1. β-phase Si3N4 (0001) surface functionalized with chlorine at 6.0 atoms/nm² and NH at 6.0 groups/nm², etch step (*N)SiCl3 + HF(g) → *NH + SiCl3F(g) (HF breaking the last Si-N back bond; once the site has reacted with 2 HCl), 1.50 nm² cell: HSE06-D3(BJ)//r²SCAN+rVV10 (remark: r2SCAN+rVV10 missed its lab check on barriers; a higher saddle may lie on the way; includes the strain of a crowded layer) activation barrier relative to the adsorbed reactants 0.90 eV, ΔE‡ measured from the separated reactants 0.69 eV, activation energy of the reverse reaction starting from the adsorbed products 2.64 eV, maximum energy increase from any state to any later state along the reaction path, counting desorption 0.90 eV
2. HfZrO4 (space group Pc), yttrium–vacancy defect pair (YZr–VO), an ordered alloy, in its lowest form at each charge: r2SCAN meta-GGA (remark: not checked against measurements) Ω_rel at q = 0 3.7 Å3
3. O vacancy close to the Si(001)/HfO2 interface, 1.1 Å into the amorphous HfO2 from interface 1, the upper (001) face of Si against HfO2, total charge 0, reaction: the O vacancy + H2 → 2 H on its cations: r2SCAN meta-GGA (remark: one path at one site in one model; the bonds that change differ from those named; more than one step, with one saddle converged; the reactants have a lower arrangement; only H's modes are counted; not checked against measurements) change in forward barrier height due to zero-point energy, for hydrogen -0.053 eV, forward-barrier shift from zero-point motion with deuterium -0.038 eV, zero-point correction to the reverse barrier with hydrogen -0.060 eV, ZPVE correction to the reverse reaction barrier with D -0.042 eV, zero-point energy correction to the reaction energy, with hydrogen 0.006 eV, zero-point energy contribution to ΔE of reaction, with deuterium 0.005 eV
4. reaction HCl* → Cl* + H* on Si-terminated PtSi(011) (axes b < a < c) precovered with 10.1 Si per nm², 1.58 nm² cell: optB88-vdW//rev-vdW-DF2 (remark: not checked against measurements) reaction energy relative to isolated adsorbed species, without coadsorbate interactions -1.62 eV
5. gaseous Co(vtms)(CO)2(NO)⁺, doublet, cation of: dicarbonyl(nitrosyl)(vinyltrimethylsilane)cobalt: ωB97X-D3(BJ) min. Co-C distance (centre to ligand) 1.949 Å, maximum centre-to-ligand Co–C distance 2.327 Å, Co–N separation 1.804 Å, bond angle ∠(C–Co–C) 98 degrees, smallest C–Co–N bond angle 99 degrees, widest angle at cobalt between Co–C and Co–N bonds 111 degrees
6. the reaction CH3CH* + O* → CH3C* + OH* on Ir(100): rev-vdW-DF2 (remark: this method missed its lab check; a lower minimum lies just before the saddle) activation barrier from reactants adsorbed at infinite separation 0.37 eV
7. gas-phase reaction GeMe3(O2CH) → GeMe3 + O2CH: CCSD(T)//PBE0-D3(BJ) (remark: not checked against measurements; a large T1 diagnostic; the program warned about an electronic state) BDE at 298 K 451.0 kJ/mol
8. a single Sn adatom at an A step (with a square microfacet) of Cu(111): transition-state theory on r²SCAN+rVV10 (remark: this method missed its lab check on barriers; the prefactor is assumed, and may be tenfold off) frequency per pathway of exchange descent at the step edge at 25 °C 2e+08 s⁻¹, frequency per pathway of exchange descent at the step edge at 100 °C 1.1e+09 s⁻¹, frequency per pathway of exchange descent at the step edge at 250 °C 8.3e+09 s⁻¹, frequency per pathway of exchange descent at the step edge at 400 °C 2.5e+10 s⁻¹
9. o-HfO2 (space group Pca21), nitrogen–silicon defect pair (NO–SiHf), charge 0, spin 1/2, on the O site with 3 Hf at a mean 2.10 Å, about C1 symmetry, nucleus: O with 3 Hf at 2.01 to 2.16 Å, 2.88 Å from the atom with the most spin: HSE06 hybrid DFT (remark: this charge is never the stable one; the electron may be partly the host's own) ¹⁷O HFC principal value A_ii (lowest in magnitude) -3.07 MHz, ¹⁷O A-tensor eigenvalue of intermediate magnitude -3.15 MHz, oxygen-17 hyperfine interaction tensor eigenvalue farthest from zero -11.6 MHz, core correction A_1c to the ¹⁷O Fermi-contact hyperfine coupling 2.09 MHz
10. antipolar orthorhombic (Pbca) ZrO2 with Sn on 6.25% of the cation sites, clamped to the polar phase's (111) plane at +2% biaxial strain, in its own lowest orientation, one quasi-random Zr30Sn2O64 cell: DFT-LDA (remark: not checked against measurements) shortest axis of the pseudocubic unit cell 5.039 Å, second-longest pseudocubic lattice parameter 5.069 Å, longest pseudocubic lattice parameter 5.253 Å
11. gaseous TeCl(NEt2)⁺, doublet, cation of: chloro(diethylamido)tellurium: ωB97X-D3(BJ) (remark: the ion is at best metastable) Te–Cl separation 2.266 Å, Te–N separation 1.956 Å, bond angle ∠(Cl–Te–N) 98 degrees
12. N/Rh(100) with 7.0 N atoms nm⁻² adsorbed on the originally clean surface, removal of one surface atom as Rh(g), 1.15 nm² cell: RPBE//r²SCAN+rVV10 (remark: not checked against measurements; an upper bound; its electronic state is in doubt; r2SCAN+rVV10's magnetism here may be an artefact) lowest removal energy found among the sites, with any ligands supplied by the surface 5.55 eV
13. Co(CH2CHCH2)(CO)3* dissociation to Co(CH2CHCH2)(CO)2* and CO* on Co–Si-terminated CoSi(100) with an adlayer of 20.5 Co atoms nm⁻², 1.56 nm² cell: harmonic transition-state theory on r²SCAN+rVV10//rev-vdW-DF2 (remark: the same calculation in rev-vdW-DF2 missed its lab check on clean surfaces' barriers; the energy of spin polarization is rev-vdW-DF2's; an adsorbed state may be short-lived; it may split as it lands; the barrier may be far too high, as the top wasn't joined to the reactant; no saddle, as the path falls straight to the products; the slab's lower magnetic state isn't used; may be too fast, as any rise to the separated fragments isn't counted) base-10 logarithm of the forward reaction rate constant in s⁻¹ at 200 °C 9.0, base-10 logarithm of the forward reaction rate constant in s⁻¹ at 300 °C 9.8, base-10 logarithm of the forward reaction rate constant in s⁻¹ at 400 °C 10.3
14. gas-phase abstraction by NH2 from the nickel complex Ni(tmeda)Cl2, yielding Ni(CH3N(CH3)CH2CHN(CH3)CH3)Cl2 and NH3, tmeda: tetramethylethylenediamine: transition-state theory with Eckart tunneling on ωB97M-V//ωB97X-D3(BJ) (remark: not checked against measurements; spin-contaminated) log10 P_rxn (per collision, T = 100 °C, high-pressure limit) -19.6, log10 P_rxn (per collision, T = 200 °C, high-pressure limit) -16.6, log10 P_rxn (per collision, T = 300 °C, high-pressure limit) -14.5, log10 P_rxn (per collision, T = 400 °C, high-pressure limit) -13.1
15. gaseous SiH2Cl2, name: dichlorosilane (DCS): binary-encounter-Bethe (BEB) theory on G0W0 levels//ωB97X-D3(BJ) (remark: this method missed its lab check) peak total electron-impact ionisation cross-section 10.4 Å²
16. a 6-atom Sn cluster on bare C54-TiSi2(001), lowest form found, unreacted with the surface: DFT (PBEsol) (remark: the same calculation in r2SCAN+rVV10 missed its lab check; rests on an intact structure that is metastable against reacting with the surface; the thin slab distorts; the surface is metastable, as it has a lower form) energy to remove one atom from the cluster as an isolated adatom 0.05 eV, E_3 + E_3 − E_N (adsorbed clusters, N the total number of atoms) 0.28 eV
17. CCCHCHCC* → CHCHCC* + C2* on Si/Ti-terminated Ti5Si3(0001): harmonic transition-state theory on optB88-vdW//rev-vdW-DF2 (remark: the same calculation in rev-vdW-DF2 missed its lab check on barriers; the program warned about an electronic state; an adsorbed atom has sunk below the surface) log10 of the reverse rate coefficient in s⁻¹ per surface site at 300 °C, for unit coverages of the reacting species -14.5
18. zinc blende SiGe, chromium interstitial (Cr_i), an ordered alloy, charge +1, spin 5/2, about Td symmetry, nucleus: Si with 4 Ge at 2.39 to 2.47 Å and 1 Cr at 2.51 Å, 2.51 Å from the atom with the most spin, mean of 4 alike: HSE06 hybrid DFT net unpaired spin inside the atomic Voronoi polyhedron 0.074 electrons, s-projected spin magnetization within the atom's PAW sphere -0.005 electrons, PAW-sphere p spin population of the atom 0.010 electrons, d contribution to the site's PAW-sphere spin magnetisation 0.009 electrons
19. SiO2 on the polar faces of 4H-SiC, C atom (bonded to 4 Si at 1.79 to 1.86 Å; 2.8 Å from the defect's centre; 1.6 Å into the 4H-SiC from the interface at the Si face (0001) of 4H-SiC) at interstitial H (charge 0; spin moment 1 μB; 1.2 Å into the amorphous SiO2 from the interface at the Si face (0001) of 4H-SiC) in a stack: HSE06 ΔSCF (remark: atoms' shifts narrowly missed their lab check; one small model of the interface; the mean of any spin-split line) C 1s CLS vs. the mean BE inside defect-free 4H-SiC -0.73 eV
20. a-GaZnO (Ga:Zn = 5:1), Ga atom (bonded to 5 O at 1.87 to 2.07 Å), defect-free, quenched sample 5: LAK on r²SCAN geometries (remark: such values missed their lab check; a learned potential made the glass) ⁷¹Ga QCC (C_Q) -11.5 MHz
21. the reaction Al(hfac)I2* → Al(hfac)I* + I* on Al/Cu-terminated θ-CuAl2(101), hfac: hexafluoroacetylacetonate: RPBE//rev-vdW-DF2 (remark: the reactant is unbound in this method, so this means little) forward activation barrier from the adsorbed reactant 0.05 eV
22. polar Pca2₁ phase of HfO2 with 6.25 cat.% Ba and compensating vacancies on 3.12% of O sites, (001) film at +2% biaxial strain, one quasi-random Hf30Ba2O62 cell, lowest unconstrained path found for polarization reversal in 32 formula units: DFT-LDA (remark: not checked against measurements) polarisation switching barrier 35.0 meV per formula unit
23. amorphous Al2O3 layer on beta-Ga2O3(-201), O atom (bonded to 1 Al at 1.99 Å and 3 Ga at 2.02 to 2.06 Å; 2.6 Å from the defect's centre; 1.2 Å into the β-Ga2O3 from the interface) at an O vacancy (charge 0; 3.1 Å into the β-Ga2O3 from the interface) in a stack: PBEsol ΔSCF on HSE06 geometries (remark: atoms' shifts narrowly missed their lab check; one small model of the interface; the glass has partly ordered) O 1s core-level shift (CLS) referenced to the same atom in the defect-free cell 0.14 eV, O 1s binding-energy shift excluding final-state screening, vs. the same atom with no defect 0.41 eV, core-hole screening contribution to the O 1s shift with respect to the same atom in the absence of the defect -0.27 eV
24. reaction between adsorbed cyclo[C(CH(CH3)2)CHCHC(CH3)(O)CHCH] and adsorbed O that yields adsorbed cyclo[C(C(CH3)2)CHCHC(CH3)(O)CHCH] and OH on Ru(10-11): RPBE//rev-vdW-DF2 (remark: not checked against measurements) reaction energy relative to isolated adsorbed species, without coadsorbate interactions 0.50 eV